When monoclinic TaNbGaC (tantalum niobium gallium carbide) (Pm, No. 6) (1:1 superlattice) is calculated with DFT-r2SCAN, the mean atomic volume is 14.3 A^3/atom.